We ran PET-MAD-S 1.6 (machine-learned potential) on Al substituting for Ga in Mg3Ga (Pmmn) (1 in 8) and found that its substitution energy is 0.29 eV. We ran HSE06 hybrid DFT on Si-site Ti (Ti$_\text{Si}$) in A15 Mo$_3$Si (1 in every 8 substituted) (remark: doubtful: it includes the strain energy of another functional's geometry) and found that its substitution energy is 1.32 eV. We ran PET-MAD-S 1.6+D3(BJ) (machine-learned potential) on In-site Si (Si$_\text{In}$) in ordered YSc$_{0.5}$In$_{0.5}$N$_2$ (#160) (1 in every 4 substituted) and found that its substitution energy is -0.14 eV. When Ta-site Mo (Mo$_\text{Ta}$) in double perovskite Ba$_2$LuTaO$_6$ (1 in every 4 substituted) is calculated with DFT (PBEsol), the substitution energy is 3.83 eV.